Computed values

Q: What does optB88-vdW//r2SCAN+rVV10 give for the reaction N-H* + MoF6 → N-MoF5* + HF on θ-TaN(0001), with a full layer of NH in the places of the next N (0.89 nm² cell) (remark: r2SCAN+rVV10 missed its lab check on barriers; includes a rearrangement of the surface; its electronic state is in doubt)?
A: The Ea from the adsorbed state is 1.53 eV.

Task: estimate the transition-state theory on rev-vdW-DF2//r2SCAN+rVV10 result for H2 adsorbed on Cu2O(100) with 5.6 bridging OH per nm² (a model of copper's native oxide), carrying the product of O-H* + Ru(acac)2(CO)2 → O-Ru(acac)(CO)2* + Hacac (1.43 nm² cell, gas at 10 Pa) (remark: not checked against measurements; the precursor's own reaction is doubtful; the reference surface relaxed to a lower form).
Answer: base-10 logarithm of the equilibrium fractional coverage of the intact adsorbate at 250 °C, without reactions -6.2

Task: estimate the transition-state theory on optB88-vdW//r2SCAN+rVV10 result for H2 adsorbed on a full inhibitor layer of butyltrihydroxysilane (bound by Si(nBu)(OH)3 → SiC4H11O3* + H*; 2.8 per nm²) on methylated amorphous SiO2 (a model of SiOCH), with 2.8 Si-CH3 and 1.4 OH per nm² (1.45 nm² cell, gas at 10 Pa) (remark: r2SCAN+rVV10 missed its lab check on layers' densities and losses; one patch of a glass that a learned potential made; the slab may have a lower form).
Answer: base-10 logarithm of the equilibrium fractional coverage of the intact adsorbate at 250 °C, without reactions -6.9

Q: What does ωB97M-V//r2SCAN+rVV10 give for the reaction O-H* + ZrCl4 → O-ZrCl3* + HCl at a full inhibitor layer of aniline (bound by aniline + OH* → C6H6N* + H2O; 4.2 per nm²) on amorphous HfO2 with 6.7 OH/nm² (in-plane cell area 1.19 nm²) (remark: not checked against measurements; one patch of a glass that a learned potential made)?
A: The ETS relative to the separated reactants is 0.26 eV, the Ea from the adsorbed state is 0.98 eV, the shift of the transition-state energy by the inhibitor, inhibited less uninhibited surface, each at its best site is 1.92 eV, the energy of the adsorbed products relative to the separated reactants is -1.03 eV and the ΔEr for non-interacting reactants going to non-interacting products is -0.76 eV.

Q: What does transition-state theory on r2SCAN+rVV10 give for Mo(CO)6 adsorbed on a full inhibitor layer of benzotriazole (bound by benzotriazole → C6H4N3* + ½ H2; 5.0 per nm²) on bare TiN(100) surface (1.78 nm² surface unit cell, gas-phase pressure of 10 Pa) (remark: not checked against measurements; with estimated vibrations)?
A: The base-10 logarithm of the equilibrium fractional coverage of the intact adsorbate at 250 °C, without reactions is -9.6.

Task: estimate the transition-state theory on r2SCAN+rVV10 result for bis(ethylcyclopentadienyl)ruthenium adsorbed on a full inhibitor layer of p-toluidine (bound by toluidine → C7H8N* + ½ H2; 1.9 per nm²), less one molecule per cell, on Ru(0001) (clean surface) (in-plane cell area 1.57 nm²) (remark: not checked against measurements; with estimated vibrations).
Answer: molecular desorption activation energy from the local Arrhenius slope at 250 °C 2.61 eV, log10 of the attempt frequency for molecular desorption in s⁻¹ at 250 °C 18.5, log10 of the rate coefficient for molecular desorption in s⁻¹ at 150 °C -12.7, log10 of the rate coefficient for molecular desorption in s⁻¹ at 250 °C -6.7 and log10 of the rate coefficient for molecular desorption in s⁻¹ at 350 °C -2.7

Task: estimate the rev-vdW-DF2//r2SCAN+rVV10 result for the reaction [C4H9S]* + Ru(EtCp)(dmpd) → dmpd* + [C4H9S]Ru(EtCp) (Ru(EtCp)(dmpd) = (2,4-dimethylpentadienyl)(ethylcyclopentadienyl)ruthenium) at a full inhibitor layer of butanethiol (bound by BuSH → C4H9S* + ½ H2; 6.1 per nm²), less one molecule per cell, on Cu(111) (clean surface) (in-plane cell area 1.48 nm²) (remark: not checked against measurements; an inhibitor lifts off the surface, over an unknown barrier; from a constrained structure, not a true saddle; its electronic state is in doubt).
Answer: ETS relative to the separated reactants 4.62 eV and Ea from the adsorbed state 5.16 eV

Q: What does transition-state theory on ωB97M-V//r2SCAN+rVV10 give for the reaction [C2H5O]* + HfCl4 → Cl* + [C2H5O]HfCl3 at a full inhibitor layer of ethanol (bound by EtOH + OH* → C2H5O* + H2O; 3.4 per nm²) on a-MoO3 with 4.1 OH/nm² (Mo native oxide model) (1.46 nm² surface unit cell, gas-phase pressure of 10 Pa) (remark: not checked against measurements; from a constrained structure, not a true saddle; its electronic state is in doubt; one patch of a glass that a learned potential made; with estimated vibrations)?
A: The Arrhenius activation energy of the reaction from the adsorbed state at 250 °C is 0.92 eV and the base-10 logarithm of the unimolecular rate constant from the adsorbed state in s⁻¹ at 250 °C is 4.2.

Task: estimate the RPBE//r2SCAN+rVV10 result for the reaction RuCpEt(CO)2 → Ru(C5H5)Et(CO)* + CO* (RuCpEt(CO)2 = dicarbonyl(cyclopentadienyl)(ethyl)ruthenium) on Co(0001) (clean surface) (in-plane cell area 0.84 nm²) (remark: not checked against measurements).
Answer: reaction energy with the products still adsorbed and the surface annealed, referenced to the separated reactants -0.20 eV

Q: What does r2SCAN+rVV10 give for HfCl4 adsorbed on a full inhibitor layer of FC6H4NH2 (bound by FC6H4NH2 → C6H5NF* + ½ H2; 2.7 per nm²), less one molecule per cell, on W(110) (clean surface) (in-plane cell area 1.48 nm²)?
A: The minimum Cl(molecule)–W(surface) distance is 2.57 Å, the shortest distance from the molecule's Hf to an inhibitor's N is 2.27 Å, the z(Hf, precursor) − z(top heavy atom, undisturbed layer) is 0.3 Å and the q_Bader of the adsorbed molecule is -0.16 e.

Q: What does transition-state theory on rev-vdW-DF2//r2SCAN+rVV10 give for H2O adsorbed on a full inhibitor layer of 3-hexyne (bound by hexyne → C6H9* + H*; 2.6 per nm²) on pristine C54-TiSi2(001) (1.57 nm² surface unit cell, gas-phase pressure of 10 Pa) (remark: r2SCAN+rVV10 missed its lab check on layers' densities and losses; the slab has a lower form)?
A: The base-10 logarithm of the equilibrium fractional coverage of the intact adsorbate at 250 °C, without reactions is -10.0.

Task: estimate the optB88-vdW//r2SCAN+rVV10 result for the reaction C4H9O3P* + H* + H2O → BuPO3H2 + OH* at a full inhibitor layer of butylphosphonic acid (bound by BuPO3H2 → PC4H10O3* + H*; 2.8 per nm²) on native oxide of Co metal (wurtzite CoO(0001) model, 5.7 bridging OH groups per nm²) (in-plane cell area 1.40 nm²) (remark: r2SCAN+rVV10 missed its lab check on layers' densities and losses; other bonds change too; this method nearly closes the oxide's gap).
Answer: ΔEr for non-interacting reactants going to non-interacting products 1.79 eV